Simulation summary

| Crystal | Symmetry | Method | Shear modulus [GPa] | Young's modulus [GPa] |
|---|---|---|---|---|
| orthorhombic EuPdIn2 | Cmcm | r2SCAN meta-GGA | 28 | 72 |